First-principles data

| Compound | Case | Method | net unpaired spin inside the atomic Voronoi polyhedron [electrons] |
|---|---|---|---|
| c-Si | complex formed by a carbon substitutional and interstitial nitrogen, charge 0, spin 1/2, about C1 symmetry, nucleus: Si with 4 Si at 2.35 to 2.37 Å, 5.09 Å from the atom with the most spin | DD-PBE0 on HSE06 geometries | 0.018 |